DFT results

| Compound | Case | Method | Remark | Vertical transition level for charge +2 to +1 above the VBM of 4H-SiC [eV] | Ionic relaxation energy in charge state +1 after a vertical transition from charge state +2 [eV] | Vertical transition level for charge +1 to +2 above the VBM of 4H-SiC [eV] | Ionic relaxation energy in charge state +2 after a vertical transition from charge state +1 [eV] | ΔQ = (Σ m_i ΔR_i²)^½ between charge states +2 and +1 [amu^½ Å] |
|---|---|---|---|---|---|---|---|---|
| interstitial C near the SiO2/4H-SiC interfaces on both polar faces (model 3) | interface 2 of SiO2 on C-face 4H-SiC (000-1), 5.4 Å into the 4H-SiC, coordinated by 1 C and 2 Si in charge state +2 and by 4 Si in charge state -2 | HSE06 | one site in one model; this method missed its lab check | 1.31 | 0.54 | 0.24 | 0.54 | 1.2 |